RPBE run on S segregant at the Ti-terminated Cu(111)/TiN(111) coincidence interface, one solute atom per 0.66 nm², matched at 4:3 surface cells, rotated by 30°, TiN strained by -2.4% and -2.4% (remark: the same calculation in r2SCAN missed its lab check; an idealized interface, with no sites tried inside the TiN; the conductor would break within itself first) finished: ΔW_sep per solute atom (Rice-Wang), solute on the Cu fracture surface, negative for embrittlement = -0.85 eV
r²SCAN-D4//ωB97X-D3(BJ) run on gas-phase oxidative addition Ir(C2H4)Cp + HI → IrH(C2H4)CpI (remark: the same calculation in ωB97M-V missed its lab check on transition metals' reaction enthalpies) finished: ΔH of reaction at 298 K = -233.5 kJ mol⁻¹
r²SCAN run on zinc-blende GeSi (F-43m), Zr on Si's site, ordered model, neutral, Zr relaxed off the site finished: on-site spring constant k_min of zirconium in the most compliant direction = 4.3 eV/Å², intermediate principal on-site spring constant k_mid of zirconium = 16.4 eV/Å², largest eigenvalue of the on-site force-constant matrix of Zr = 16.4 eV/Å²
r²SCAN run on indium gallium zinc oxide (InGaZnO4) (P2/m), O_{i}-W_{In} associate, Ga and Zn ordered in rows, charge +3, on the In site with 6 O at 2.17 to 2.23 Å and the O site with 1 Ga at 1.94 Å and 3 In at 2.21 to 2.23 Å finished: Bader atomic charge at a single O site (distance to defect centre: 2.8 Å) = -1.19 e, Bader atomic charge at a single O site (distance to defect centre: 3.1 Å) = -1.26 e, Bader atomic charge at a single In site (distance to defect centre: 3.1 Å) = 1.96 e, Bader atomic charge at a single In site (distance to defect centre: 3.2 Å) = 1.96 e, Bader atomic charge at a single O site (distance to defect centre: 3.2 Å) = -1.26 e, avg. Bader charge (2 Zn sites, 3.3 Å from defect center) = 1.34 e
ωB97M-V//ωB97X-D3(BJ) run on gas-phase ion-pair formation e⁻ + SiF3(NEtMe) → SiF2(NEtMe)⁺ + F⁻ + e⁻ (remark: not checked against measurements) finished: thermochemical threshold Eth(0 K) = 10.59 eV
r²SCAN+rVV10 run on Si(100)-(2×1) surface made up of H–Si–Si–OH dimers with all OH groups on one side of the row, band of the umbrella of CH3 bonded to N (3 modes per cell) at the reacting site after the step O-H* + Hf(NEtMe)4 → O-Hf(NEtMe)3* + HNEtMe, 1.2 nm² cell (remark: the product may have lower forms) finished: ω_harm (lowest mode of the band) = 1430 cm^-1, maximum harmonic wavenumber among the band's modes = 1443 cm^-1
r²SCAN+rVV10 run on clean In0.5Ga0.5As(110), reaction PH3(g) → PH2* + H* (dissociative adsorption; PH2 goes to the Ga atom and H to the As atom) at two bonded surface atoms (bare Ga and bare As), 1.46 nm² cell (remark: one random arrangement of the alloy) finished: ZPE correction to the activation barrier, relative to the adsorbed state = -0.12 eV, zero-point vibrational energy (ZPVE) correction to the TS energy, relative to the separated reactants = -0.04 eV, zero-point vibrational contribution to ΔE_ads in the pre-reaction state = 0.07 eV, change in zero-point energy from the separated reactants to the product = 0.02 eV
r²SCAN run on a-InGaZnO (In:Ga:Zn = 1:1:4), O atom (neighbours Zn at 1.98 Å (which has 4 O), Zn at 2.00 Å (4 O), Zn at 2.01 Å (3 O), Zn at 2.09 Å (4 O); 2.47 Å from the defect) at an O vacancy (charge +1; the missing O was bonded to 3 Zn; nearest metals Zn at 1.9 Å, Zn at 1.9 Å, Zn at 2.5 Å, Zn at 3.0 Å and Zn at 3.0 Å) (remark: a learned potential made the glass; it may ionize in a larger cell; this form is never the stable one in HSE06) finished: atomic s spin population ρs in the PAW sphere = 0.008 electrons, np↑ − np↓ within the atomic PAW sphere = 0.025 electrons
r²SCAN ΔSCF on r²SCAN+rVV10 geometries run on bare C54-TiSi2(001), B atom (bonded to 4 H and B, and to Ti of the surface) of intact adsorbed B2H6, coverage 0.64 per nm² (remark: not checked against measurements; the thin slab distorts; the surface is metastable, as it has a lower form; at best metastable, as a reacted form is lower) finished: vacuum-referenced B 1s binding-energy shift (work function of the adsorbate-free surface added) vs. gas-phase B2H6 (B bonded to 4 H and B) = -3.14 eV, initial-state term of ΔEB(B 1s) relative to B bonded to 4 H and B in gaseous B2H6 (adsorbate-free work function φ added to the surface EB) = 0.93 eV, final-state contribution to the B 1s core-level shift relative to B bonded to 4 H and B in gas-phase B2H6 after adding the work function of the adsorbate-free surface = -4.07 eV
r²SCAN run on amorphous oxide of In and Zn in the atomic ratio 1:2, O atom (bonded to 2 In and 2 Zn at 1.92 to 2.20 Å), defect-free, quenched sample 2 (remark: such values missed their lab check; a learned potential made the glass) finished: ¹⁷O QCC (C_Q) = -3.90 MHz, ηQ = 0.87
transition-state theory on r²SCAN+rVV10 (no better than guessing on published processes) run on bare Mo(110) versus AlN(0001), with NH2 on three in four of the top Al atoms and NH3 on the rest, initial uptake of MoCl5 after the inhibitor acetylacetone (enol) (100 Pa; a full layer wherever it stays), precursor at 10 Pa (remark: this method missed its lab check on sticking probabilities; first steps on ideal surfaces, not a film's selectivity; this approach missed its lab check on selectivity; uptake on AlN may be too low; uptake on Mo(110) is rough) finished: log10 of the uptake rate ratio of Mo(110) to AlN at 250 °C = 3.2
LC-ωPBE-D3(BJ)/SMD//B3LYP-D4 with no outer waters run on the aqueous conversion of [Ce(H2PO4)(H2O)7]²⁺ (square antiprismatic, doublet, ligand bound by 1 phosphoryl O, protonated at phosphoryl O ×2) to [Ce(H2PO4)(H2O)6]²⁺ (capped trigonal prismatic, doublet, ligand bound by 1 phosphoryl O, protonated at phosphoryl O ×2), balanced by liquid water; ligand, in any protonation state: phosphate (remark: not checked against measurements) finished: standard-state Gibbs free energy change (25 °C) = -1.3 kJ mol⁻¹
RPBE//rev-vdW-DF2 run on Ta(HN(CH3)2)(N(CH3)2)4(NH) adsorbed on N-terminated ε-TaN(10-11) (remark: the same calculation in rev-vdW-DF2 missed its lab check) finished: E_form using solid Ta and CH4, NH3 and H2 gases as references = 11.48 eV
r²SCAN+rVV10 run on single F atom adsorbed on clean GaN(10-10) (remark: not checked against measurements) finished: atomic adsorption energy with respect to the isolated atom (negative means binding) = -3.955 eV
r²SCAN+rVV10 run on a free-standing (011) film of 10 cation layers cut from polar orthorhombic (Pca21) HfO2, polar axis c, bare (remark: not checked against measurements; it may have no barrier to the lower form; only metastable) finished: mean Bader charge of the cations in cation layer 7 from the face the polarization points toward = 2.66 e, mean Bader charge of the cations in cation layer 8 from the face the polarization points toward = 2.66 e, mean Bader charge of the cations in cation layer 9 from the face the polarization points toward = 2.64 e, mean Bader charge of the cations in cation layer 10 from the face the polarization points toward = 2.61 e
HSE06 on r²SCAN+rVV10 geometries run on strontium-doped TiO2 anatase (2 Sr in place of titanium and 2 vacant oxygen sites in 8 formula units), lowest arrangement found, stress-free (remark: the same calculation in r2SCAN+rVV10 missed its lab check; the rutile cell is probably only metastable; the rutile cell is partly reconstructed; functionals give different forms of the rutile cell; the anatase cell is probably only metastable; the anatase cell is partly reconstructed; these methods wrongly put other TiO2 phases below rutile) finished: ΔE vs. rutile = -137.8 meV per formula unit
ωB97M-V//ωB97X-D3(BJ) run on gaseous VF, name: vanadium monofluoride finished: multiplicity of the most stable spin state = 5
r²SCAN + a Boltzmann size-effect model run on γ-titanium monoaluminide (P4/mmm), (111) top surface, current along [1-10], single crystal with fully diffuse surfaces (remark: not checked against measurements; its bulk resistivity comes from a calculation that missed its lab check) finished: thin-film resistivity at 295 K and 5 nm thickness = 22.6 micro-ohm cm, thin-film resistivity at 295 K and 10 nm thickness = 18.4 micro-ohm cm, thin-film resistivity at 295 K and 20 nm thickness = 16.2 micro-ohm cm
transition-state theory on rev-vdW-DF2//r²SCAN+rVV10 run on a-SiO2 with a surface OH coverage of 4.1 per nm², reaction Ru(tmm)(CO)3 → Ru(tmm)(CO)2* + CO (Ru(tmm)(CO)3 = tricarbonyl(trimethylenemethane)ruthenium) at a full inhibitor layer of butyltrihydroxysilane (bound by Si(nBu)(OH)3 + H* → SiC4H11O2* + H2O; 2.8 per nm²), less one molecule per cell,, 1.45 nm² cell, gas at 10 Pa (remark: not checked against measurements; one patch of a glass that a learned potential made; the slab has a lower form; with estimated vibrations) finished: log10(k/s⁻¹) from the adsorbed state at 250 °C = -5.2
RPBE on r²SCAN+rVV10 geometries run on Pd single atom + V_Te(top) + V_Te(bottom), same column, in free-standing 1H-MoTe2 monolayer (remark: not checked against measurements; leaving the opening costs more) finished: barrier to cross the sheet from its landing position = 1.31 eV
PBE0-D3(BJ)/SMD//B3LYP-D4 run on gallium silicate model compound Si(OH)3-OGa(OH)2(H2O) undergoing Si–O cleavage by H3PO4 in aqueous medium, 3 further explicit waters, etchant at 1 mol/L, associative path (remark: this method missed its lab check; includes the metal's uptake of water; the metal may hold too few waters; forms with a further bridge, which can be much lower, were left out) finished: free energy of the pre-reaction complex with respect to the isolated reactants at 25 °C = -20.7 kJ mol⁻¹, ΔG(separated reactants → TS1) for Si-O formation with 2 H transfers at 25 °C = 37.9 kJ mol⁻¹, free energy ΔG of the reaction intermediate referenced to infinitely separated reactants (adduct, 25 °C) = 24.4 kJ mol⁻¹, ΔG of the product complex vs. separated reactants (25 °C) = -17.0 kJ mol⁻¹
r²SCAN+rVV10 run on Ru(0001) with 8.9 O/nm² on the terrace, etch step *RuO + *O → RuO2(g) (the Ru is an adatom, and takes O from the terrace), 1.01 nm² cell (remark: not checked against measurements; a structure isn't fully relaxed; its electronic state is in doubt; the open-shell product is less sure) finished: max_(i<j) (Ej − Ei) along the reaction path, including desorption = 4.27 eV
ωB97X-D3(BJ) run on gaseous GaBr3(OMe2)⁻, doublet, in loosely held pieces, anion of: tribromo(dimethyl ether)gallium finished: Ga Hirshfeld charge = 0.12 e, partial charge per Br atom (Hirshfeld) = -0.34 e, Hirshfeld spin density on Ga = 0.64, unpaired spin population on each bromine from Hirshfeld analysis = 0.12
r²SCAN run on amorphous In-Ga-Zn oxide (In:Ga:Zn = 2:1:2), Zn atom (neighbours O at 1.88, 1.92, 2.02 and 2.08 Å; H at 1.74 Å; nearest metal Zn at 2.71 Å; 1.74 Å from the defect) at interstitial H (charge 0; as H on metal; nearest metals Zn at 1.7 Å, Zn at 2.0 Å, In at 3.1 Å, Ga at 3.1 Å and Zn at 3.3 Å) (remark: a learned potential made the glass; the structure isn't a minimum in HSE06; this form is never the stable one in HSE06) finished: atomic s spin population ρs in the PAW sphere = -0.012 electrons, np↑ − np↓ within the atomic PAW sphere = -0.004 electrons, d-orbital spin population in the atom's PAW sphere = 0.094 electrons
r²SCAN run on Pb4Pt (P4/nbm) finished: length of lattice vector a = 6.750 Å, lattice parameter c = 6.058 Å [expt.: a = 6.66, c = 5.97 Å]
HSE06 on r²SCAN geometries run on a-InGaZnO (In:Ga:Zn = 5:1:3), O atom (bonded to 1 In, 1 Ga and 1 Zn at 1.82 to 2.03 Å), defect-free, quenched sample 2 (remark: such values missed their lab check; a learned potential made the glass) finished: ¹⁷O QCC (C_Q) = 5.70 MHz
rev-vdW-DF2 run on Ta(cyclo[CCHCHCHCH])(CO)4 adsorbed on Si-terminated TaSi2(10-12) (remark: the surface itself rearranges) finished: q_ads (Bader) = -3.43 e, work function change upon adsorption at one adsorbate per 2.04 nm² = -0.56 eV, highest unscaled harmonic adsorbate frequency ω_max = 3148 cm^-1
harmonic transition-state theory on RPBE//rev-vdW-DF2 run on the reaction Al(C2H5)3* + TiF4* → Al(C2H5)3F* + TiF3* on Al-terminated Al3Ti(110) (remark: only an estimate, as no saddle converged; a reactant or product has no intact minimum) finished: log10(k_rev/s⁻¹) at 300 °C, per site at unit coverages = 6.9
LAK on r²SCAN geometries run on amorphous oxide of In and Ga in the atomic ratio 1:1, O atom (neighbours In at 2.05 Å (which has 6 O), In at 2.05 Å (4 O), In at 2.14 Å (7 O), Ga at 2.25 Å (5 O); 3.05 Å from the defect) at an O vacancy (charge +1; the missing O was bonded to 3 In; nearest metals In at 2.0 Å, In at 2.0 Å, In at 2.4 Å, Ga at 3.2 Å and In at 3.5 Å) (remark: a learned potential made the glass; this form is never the stable one in HSE06) finished: atomic s spin population ρs in the PAW sphere = 0.006 electrons, np↑ − np↓ within the atomic PAW sphere = 0.053 electrons
transition-state theory on rev-vdW-DF2//r²SCAN+rVV10 run on clean tungsten (110) surface, reaction ethanedithiol → C2H5S2* + H* (ethanedithiol = 1,2-ethanedithiol), 1.13 nm² cell, gas at 10 Pa (remark: this method missed its lab check on sticking probabilities; an upper limit; no saddle was found) finished: log10 of the site-normalized net reaction rate in s⁻¹ at 150 °C, with competing channels neglected = 4.4, log10 of the site-normalized net reaction rate in s⁻¹ at 250 °C, with competing channels neglected = 4.4, log10 of the site-normalized net reaction rate in s⁻¹ at 350 °C, with competing channels neglected = 4.3, log10 of the site-normalized net reaction rate in s⁻¹ at 450 °C, with competing channels neglected = 4.3
r²SCAN run on Ag impurity in the coherent twin boundary (Σ3 [1-10](111) symmetric tilt) of FCC Cu, substituting for Cu, 1.51 solute atoms per nm² (remark: the solute's site lies off the boundary plane) finished: shortest Ag–Cu interatomic distance = 2.58 Å, Bader charge on the silver solute = -0.17 e, solute-induced expansion normal to the boundary (relative to the clean boundary) = 0.05 Å
PBEsol ΔSCF on r²SCAN+rVV10 geometries run on bare NiAl(110), F atom (bonded to Si; one of 2 alike) of intact adsorbed SiF4, coverage 1.08 per nm² (remark: its lab check passed, but had no case like this; partly dissociated, with a bond stretched by over 18%) finished: F 1s BE (vs. EF, one-point calibration to experiment) = 685.72 eV